Calculations on GaNi3Mn2 (C2/m) with r²SCAN yield a calculated density of 8.11 g/cm³, a formation energy ΔEcp relative to the most competing phases of 15 meV per atom, a cohesive energy (E_coh) of 4.22 eV per atom and a DOS(EF) of 0.37 per eV per atom. With r2SCAN+rVV10, we obtain for Bi2S5 (C2) a calculated density of 5.12 g/cm³, a formation energy ΔEcp relative to the most competing phases of 36 meV per atom and a cohesive energy (E_coh) of 3.21 eV per atom.